Simulation summary

Formula, Symmetry, Theory, Bulk modulus [GPa]
Ta2S9, P-1, r2SCAN+rVV10, 22
Ba2V3O8(OH), P2_1/m, r2SCAN+U, 82